Computed values

Calculations on a (10-1)-oriented Cl$_5$K surface [Cm] with r2SCAN+rVV10 yield a surface energy γ of 0.2 J/m².
With r2SCAN+U, we obtain for a (001)-oriented MoO$_3$Y surface [Pnma] a surface energy γ of 1.7 J/m².
With r²SCAN, we obtain for the (010) surface of Cu2MnGeS4 [Pmn21] a surface energy γ of 0.3 J/m².
Calculations on a (011)-oriented GeLa$_2$Ni$_2$ surface [Immm] (no spin) with r²SCAN yield a surface energy γ of 1.0 J/m².
With r²SCAN, we obtain for a (100)-oriented S$_4$SnZn$_2$ surface [I-42m] a surface energy γ of 0.4 J/m².
Calculations on a (110)-oriented stannite-type Cu$_2$GeMnTe$_4$ surface with r²SCAN (remark: may be polar) yield a surface energy γ of 0.4 J/m².
Calculations on a (201)-oriented MgP$_2$Pd$_3$ surface [C2/m] with r²SCAN yield a surface energy γ of 0.9 J/m².
Calculations on a (010)-oriented Cd$_2$O$_3$Zn surface [Imm2] with r²SCAN yield a surface energy γ of 1.0 J/m².
With r²SCAN, we obtain for a (110)-oriented NiPt$_8$ surface [I4/mmm] a surface energy γ of 2.0 J/m².
With r2SCAN+rVV10, we obtain for the (100) surface of uzonite (tetraarsenic pentasulfide) a surface energy γ of 0.2 J/m².
Calculations on a (10-17)-oriented Br$_3$NaSr surface [R-3] with r²SCAN yield a surface energy γ of 0.2 J/m².
Calculations on a (111)-oriented dinickel boride surface [I4/mcm] (no spin) with r²SCAN yield a surface energy γ of 2.6 J/m².
Calculations on a (112)-oriented AgF$_5$Li$_2$ surface [C2/m] with r²SCAN (remark: perhaps lowered by a distortion) yield a surface energy γ of 0.0 J/m².
With r²SCAN, we obtain for the (112) surface of ScPd15Pb4 [P4/mmm] a surface energy γ of 1.4 J/m².
Calculations on a (211)-oriented Au$_3$Ga$_2$Y surface [Pnma] with r²SCAN yield a surface energy γ of 1.0 J/m².
With r²SCAN, we obtain for a (201)-oriented ordered MgSe$_{0.5}$S$_{0.5}$ surface [P-4m2] a surface energy γ of 0.8 J/m².
With r²SCAN, we obtain for a (20-21)-oriented BPt$_2$Sc surface [P6$_2$22] a surface energy γ of 1.9 J/m².
With r2SCAN+rVV10, we obtain for a (111)-oriented cubic barium fluoride surface [Fm-3m] a surface energy γ of 0.4 J/m². In experiments on it, the surface energy is 0.28 J/m² ((111) face, cleavage).
With r2SCAN+rVV10, we obtain for a (110)-oriented bismuth dioxide surface [C2/c] (remark: may be polar) a surface energy γ of 1.3 J/m².
With r²SCAN, we obtain for a (10-10)-oriented hexagonal manganese antimonide surface a surface energy γ of 0.8 J/m².
With r2SCAN+rVV10, we obtain for a (101)-oriented Sc$_5$SiTe$_5$ surface [C2/m] a surface energy γ of 0.6 J/m².
Calculations on a (101)-oriented As$_4$Sr$_3$ surface [Fdd2] with r²SCAN yield a surface energy γ of 0.6 J/m².
With r2SCAN+rVV10, we obtain for a (001)-oriented S$_2$Tl$_3$ surface [Pm] a surface energy γ of 0.3 J/m².
Calculations on a (100)-oriented Fe$_{13}$Pt$_3$ surface [Amm2] with r²SCAN yield a surface energy γ of 2.4 J/m².